CoIn₂Na₃O₆ (C2/m) | LDA+U (remark: doubtful: it includes the strain energy of another functional's geometry) | enthalpy of mixing ΔH_mix from the R3̄m end members NaCoO₂ and NaInO₂ 47.20 meV per atom